| formula | case | method | remark | QTAIM charge of the attacked Zn center [e] | net Bader charge on the departing O [e] | partial charge (Bader) on the molecule's O [e] | q_Bader(transferred H) [e] |
|---|---|---|---|---|---|---|---|
| glassy InGaZnO4 | reaction Zn-O + H2O → Zn-OH + H-O of one molecule with one Zn-O bond, at one 2.05 Å bond picked for a low transition state, with the attacked Zn bonded to 4 O, and the leaving O to 2 Ga and 2 Zn at angles of 99°, 113° and 126° to the bond, in the product | r²SCAN+rVV10 | a learned potential made the glass; other bonds change too | 1.30 | -1.34 | -1.30 | 0.65 |